DFT results

Within DFT-PBEsol, Ag4SnSb (P4/mmm, #123) ((110) plane strained biaxially by +1%) is found to have a N(E) within ~0.2 eV of EF of 0.329 states/eV per atom, a strain energy Es of 1.501 meV per atom and an average in-plane stress (σxx + σyy)/2 (tensile > 0) of 1.300 GPa.
Within DFT-r2SCAN, CrB-type CaSi (Cmcm) is found to have a N(E) within ~0.2 eV of EF of 0.383 states/eV per atom, an average Fermi velocity of 3.773 10⁵ m/s, a direction-averaged ωp of 2.685 eV and a direction-averaged ρλ of 32.09 10⁻¹⁶ Ω m².
Within DFT-PBEsol, ScNiCu (Imma, #74) is found to have a N(E) within ~0.2 eV of EF of 0.590 states/eV per atom, a shear modulus (VRH average) of 64.93 GPa, a Young's modulus (Voigt–Reuss–Hill average) of 168.8 GPa, a direction-averaged ωp of 3.914 eV, a direction-averaged ρλ of 12.76 10⁻¹⁶ Ω m² and a Poisson's ratio (Hill) of 0.300.
TiSnS3Se (Pm) was studied in rVV10, where its N(E) within ~0.2 eV of EF equals 0.276 states/eV per atom.
V2SbS (R3m, #160) was studied in DFT-r2SCAN, where its N(E) within ~0.2 eV of EF equals 1.107 states/eV per atom, its average Fermi velocity equals 2.496 10⁵ m/s, its direction-averaged ωp equals 3.830 eV, its basal-plane Drude plasma energy ħω_p equals 4.240 eV, its unscreened plasma frequency along c equals 2.836 eV and its direction-averaged ρλ equals 10.10 10⁻¹⁶ Ω m².
BaAg2Sn (R-3m) was studied in MS-PBEl, where its N(E) within ~0.2 eV of EF equals 0.316 states/eV per atom and its average Fermi velocity equals 7.202 10⁵ m/s.
HfAgIn (P63/mmc, #194) (with the lattice vectors of HfPdIn) was studied in r²SCAN-L, where its N(E) within ~0.2 eV of EF equals 0.640 states/eV per atom.
Within SG4, InBiO2 (R-3m) is found to have a N(E) within ~0.2 eV of EF of 0.148 states/eV per atom.
Ti3Cu4Ga2 (P-62m, #189) was studied in vdW-DF3-opt1, where its N(E) within ~0.2 eV of EF equals 0.637 states/eV per atom.
MgLaAg2Cu2 (P-3m1, #164) (with the lattice vectors of MgLaAg2Zn2) was studied in r²SCAN+D3(BJ), where its N(E) within ~0.2 eV of EF equals 0.402 states/eV per atom.
Within DFT-r2SCAN, WCo3Al2 (P4/mmm) (-1.5% biaxial strain in the (001) plane) is found to have a N(E) within ~0.2 eV of EF of 0.390 states/eV per atom, a strain energy Es of 7.539 meV per atom and an average in-plane stress (σxx + σyy)/2 (tensile > 0) of -6.745 GPa.
Within HSE12s, Ti2InC (R3m, #160) is found to have a N(E) within ~0.2 eV of EF of 0.228 states/eV per atom and an average Fermi velocity of 5.777 10⁵ m/s.
IrNiCu (I4mm, #107) (at 5 gigapascals) was studied in DFT-HSE06, where its N(E) within ~0.2 eV of EF equals 0.697 states/eV per atom and its average Fermi velocity equals 3.969 10⁵ m/s.
Within HISS, HfZnCuAl (F-43m) (remark: doubtful) is found to have a N(E) within ~0.2 eV of EF of 0.261 states/eV per atom and an average Fermi velocity of 6.671 10⁵ m/s.
Within HSE03, ZrTa2W3 (P4/mmm, #123) (with the lattice vectors of ZrTa2Nb3) is found to have a N(E) within ~0.2 eV of EF of 0.932 states/eV per atom.
ZrTiAs (I4/mmm) (at 5 GPa) was studied in r²SCAN+SOC, where its N(E) within ~0.2 eV of EF equals 0.473 states/eV per atom.
Within DFT-PBEsol, Cd3HgO4 (Pm-3m) is found to have a N(E) within ~0.2 eV of EF of 0.119 states/eV per atom.
PbGe (Cm, #8) (with the lattice vectors of SnGe) was studied in DFT-HSE06, where its N(E) within ~0.2 eV of EF equals 0.273 states/eV per atom.
Within DFT-r2SCAN, Au3InSnBi (R3, #146) (under +5.4% shear between [11-20] and [1-100]) is found to have a N(E) within ~0.2 eV of EF of 0.391 states/eV per atom, a strain energy Es of 1.502 meV per atom and a shear component of the stress tensor of 0.438 GPa.
La2PtAl3 (R-3m, #166) was studied in DFT-HSE06, where its N(E) within ~0.2 eV of EF equals 0.432 states/eV per atom.
Within DFT-PBEsol, ordered Ba0.5Ca0.5Mg (P4/mmm, #123) is found to have a N(E) within ~0.2 eV of EF of 0.908 states/eV per atom and an average Fermi velocity of 3.835 10⁵ m/s.
Within DFT-PBEsol, MgYZn2Ga (I-4m2, #119) is found to have a N(E) within ~0.2 eV of EF of 0.459 states/eV per atom, a shear modulus (VRH average) of 38.60 GPa, a Young's modulus (Voigt–Reuss–Hill average) of 98.49 GPa, an elastic constant C11 of 108.9 GPa, an elastic constant C12 of 53.51 GPa and an elastic constant C13 of 55.14 GPa.
Within DFT-HSE06, Zn2Sc2Zr (I4/mmm, #139) (with the lattice vectors of Mg2Sc2Zr) is found to have a N(E) within ~0.2 eV of EF of 0.702 states/eV per atom.
Within BEEF-vdW, PtAu3 (P4/mmm, #123) is found to have a N(E) within ~0.2 eV of EF of 0.418 states/eV per atom and an average Fermi velocity of 7.506 10⁵ m/s.